compound; space group; case; functional; remark; result
OH adsorbed on O-precovered Rh(111) with 9.9 O atoms per nm²; -; A = 1.01 nm²; rev-vdW-DF2; "this method missed its lab check on clean surfaces; the layer rearranges into a higher form than its reference, and a lower one may exist; the search may have missed a lower arrangement of the layer"; "formation energy with H2O(g) and H2(g) as reference states 0.83 eV; E_ads − E_ads(clean surface), positive if weaker 0.84 eV"
dissociation step *Si(CH3)3 → *Si(CH3)2 + *CH3 on the (111) facet of Ni; -; -; rev-vdW-DF2; not checked against measurements; energy change of the surface reaction, each species adsorbed on its own -0.22 eV
non-crystalline In–Ga–Zn oxide with [In]:[Ga]:[Zn] = 2:2:1; -; "O atom (neighbours Zn at 1.91 Å (which has 4 O), Ga at 2.00 Å (5 O), Zn at 2.06 Å (5 O), In at 2.18 Å (5 O); 2.69 Å from the defect) at interstitial H (charge -1; as H on metal; nearest metals In at 1.9 Å, In at 1.9 Å, Zn at 3.0 Å, Ga at 3.3 Å and In at 3.4 Å)"; r2SCAN meta-GGA; "such values missed their lab check; a learned potential made the glass; usually not the lowest form at this charge"; "oxygen-17 quadrupolar coupling C_Q 2.17 MHz; electric field gradient asymmetry parameter 0.41"
aqueous cleavage of the Si-Si bond of SiH3-SiH3 (a cluster model of silicon) by F⁻; -; associative attack at 1 molar etchant, with 3 more water molecules included explicitly; DLPNO-CCSD(T)/CBS//B3LYP-D4 plus ωB97M-V/SMD solvation; "this method missed its lab check; the change with temperature is unreliable"; log10 of the Eyring rate constant per bond (s⁻¹) at 80 °C and 1 M etchant -3.1
low quartz (SiO2); -; H interstitial defect, charge state +1, C1 symmetry; RPBE at r²SCAN's lattice; may depend on the cell's size and k-points; "H-O bond distance at the defect site 1.001 Å; H···O distance from the defect H atom to the nearest acceptor it points toward 1.969 Å"
amorphous HfO2 with 6.7×10¹⁴ OH/cm²; -; "reaction HfCl4 → HfCl3* + Cl* at a full inhibitor layer of iodoethane (bound by EtI → C2H5* + I*; 1.7 per nm²), less one molecule per cell,, 1.19 nm² surface unit cell, gas-phase pressure of 10 Pa"; transition-state theory on optB88-vdW//r²SCAN+rVV10; "not checked against measurements; one patch of a glass that a learned potential made; with estimated vibrations"; log k (base 10, k in s⁻¹) for the surface reaction from the adsorbed state at 250 °C 0.1
amorphous Ga2O3; -; O atom (neighbours Ga at 1.85 Å (which has 5 O), Ga at 1.94 Å (5 O), Ga at 2.00 Å (5 O)), defect-free quenched configuration #3, spectral broadening 1 eV, measured ZnO peak used as the energy calibration standard; LAK with a full core hole on r²SCAN geometries; "such values missed their lab check; a learned potential made the glass"; "O K-edge absorption threshold (taken at a cross-section of 0.25 Mb) 532.81 eV; O K-edge XAS intensity-weighted average energy (IWAE, 528–548 eV) 538.74 eV; photon energy of the 1st of 2 absorption maxima at the oxygen K edge 534.6 eV; O K-edge NEXAFS peak energy (2nd peak out of 2) 538.1 eV"
cubic cadmium palladium oxide (CdPd3O4); Pm-3n; relaxed using the r2SCAN functional; PBEsol + Boltzmann transport with a constant relaxation time; "the same calculation in r2SCAN missed its lab check on Hall coefficients for a constant mean free path; it has a gap, or nearly one, in some functional, so may be no metal; the mean Hall coefficient's sign depends on the scattering that is assumed"; initial slope dρ_H/dB of the ordinary Hall resistivity at 295 K (negative if electron-like) 1.36 ×10⁻¹⁰ m³/C
ligand exchange [Cu(H2O)6]²⁺ + C7H5N2⁻ ⇄ [Cu(C7H6N2)(OH)(H2O)3]⁺ + 2 H2O in aqueous medium; -; ligand, in any protonation state: benzimidazole; r²SCAN-D4/SMD//B3LYP-D4 with 12 explicit outer waters; "the same calculation in ωB97M-V/SMD missed its lab check; the method's mean absolute error on like measurements is 1.9 log units"; decadic logarithm of the complexation constant at 25 °C 12.4
gaseous MoS3; -; name: molybdenum trisulfide; ωB97X-D3(BJ); -; "net Hirshfeld charge on the Mo atom 0.63 e; Hirshfeld atomic charge of each S -0.21 e"
isolated Ti atom on defective free-standing ML InSe (one V_Se, upper face); -; as adsorbed, incident from above; r²SCAN+rVV10; this method missed its lab check; Δz from the sheet mid-plane (positive upward) 3.01 Å
Si; -; Re substitutional, net magnetization 1 μB (q = 0), 0 μB (q = -1); HISS; "from an extrapolated curve; such barriers missed their lab check, and real ones can be far lower"; E_b,p (classical, CC diagram, q = -1 before capture) 2.28 eV
N vacancy near the interface of Si3N4 on the polar faces of GaN; -; 1.4 Å into the amorphous Si3N4 from interface 2, the N face, (000-1), of GaN against Si3N4, total charge +1, reaction: the N vacancy + H2 → 2 H on its cations; HSE06 + transition-state theory with a kT/h prefactor; "one path at one site in one model; the bonds that change differ from those named; not checked against measurements"; "common logarithm of the zero-point-corrected back-reaction rate in s⁻¹ at 125 °C -0.8; common logarithm of the zero-point-corrected back-reaction rate in s⁻¹ at 400 °C 5.1"
SiH3Cl adspecies on the Si termination of CoSi2(111); -; -; r²SCAN+rVV10//rev-vdW-DF2; the same calculation in rev-vdW-DF2 missed its lab check on binding energies; "G_ads (harmonic), 10 Pa, 200 °C 0.79 eV; G_ads (harmonic), 10 Pa, 300 °C 1.00 eV; G_ads (harmonic), 10 Pa, 400 °C 1.20 eV"
an adlayer of NH2 on Ir(211); -; 1.09 nm² cell; optB88-vdW//rev-vdW-DF2; -; adsorbate formation energy averaged over the layer, 12.8 nm⁻², with chemical potentials set by NH3(g) and H2(g) -0.14 eV
single Ir adatom on free-standing pristine monolayer 1H-WSe2 under 6% biaxial tensile strain; -; adatom at its binding site; r²SCAN+rVV10; this method missed its lab check; vertical distance from the sheet midplane 1.17 Å